| Formula | Symmetry | Functional | Remark | Compression modulus [GPa] |
|---|---|---|---|---|
| Ba3In4O9 | R3 | MACE-MPA-0+D3(BJ) (machine-learned potential) | - | 108 |
| BaSrZnGe | R3m | GGA-PBEsol | - | 25 |
| CoGa | No. 166 | r²SCAN | - | 202 |
| Ca$_{3}$At$_{2}$I$_{4}$ | No. 2 | rVV10 | - | 16 |
| zinc carbodiimide | No. 166 | GGA-PBEsol | - | 124 |
| PbGe$_{2}$Si$_{5}$ | No. 156 | LDA | - | 77 |
| BaSiP2O8 | C2/m | GGA-PBEsol | - | 85 |
| WPd2Ag | P4/mmm | HSE | - | 177 |
| BaAgSeF | P4/nmm | GGA-PBEsol | - | 56 |
| Bi2AlGaO6 | Cm | revPBE0 | doubtful: the cell is unstable against strain in DFT | 84 |
| Cu2ZnGa2Se5 | Cm | MACE-MPA-0 (machine-learned potential) | - | 58 |
| Li$_{2}$CdI$_{4}$ | No. 12 | PET-OMat-S (machine-learned potential) | - | 12 |
| CsSr2O6I | R-3 | PBEsol+D3(BJ) | - | 60 |
| Nb$_{2}$MoZn | No. 123 | HSE | - | 185 |
| ordered LaSb$_{0.75}$As$_{0.25}$ | No. 221 | LDA | - | 64 |
| ZnAsSe2S | P-1 | rVV10 | - | 32 |
| CdHg$_{4}$Se$_{4}$Te | No. 44 | GGA-PBEsol | - | 49 |
| VW$_{3}$ | No. 71 | SevenNet-0 (machine-learned potential) | - | 291 |
| CrFeF6 | R-3 | CHGNet 0.3.0 (machine-learned potential) | not the ground state | 36 |
| Al6P2AsSb3 | P3m1 | PET-OMAD-S (machine-learned potential) | - | 62 |
| TaNbRh$_{2}$In | No. 63 | PET-OMat-S (machine-learned potential) | - | 144 |
| MgScPt | I4mm | GGA-PBEsol | - | 87 |
| V$_{2}$RhGa | No. 123 | MACE-MPA-0 (machine-learned potential) | doubtful: the cell is unstable against strain in DFT | 165 |
| Cd$_{5}$Hg$_{2}$S$_{6}$Se | No. 44 | PET-OMat-S (machine-learned potential) | - | 51 |
| LaYNi$_{8}$Ge$_{2}$ | No. 71 | GGA-PBEsol | - | 157 |
| KNa2TlBr3Cl | Pm | GGA-PBEsol | - | 20 |
| Ag$_{2}$HgGeTe$_{2}$S$_{2}$ | No. 5 | MACE-MPA-0 (machine-learned potential) | - | 37 |
| Al$_{4}$NP$_{3}$ | No. 38 | GFN1-xTB (tight binding) | - | 72 |
| YInAl2N4 | I-4 | PET-OMAD-S (machine-learned potential) | - | 153 |
| PtGaSi | No. 216 | PET-MAD-S 1.6 (machine-learned potential) | - | 129 |
| LiMgHgAs | No. 216 | GGA-PBEsol | - | 54 |
| CaNi$_{3}$ZnAl | No. 10 | GGA-PBEsol | - | 114 |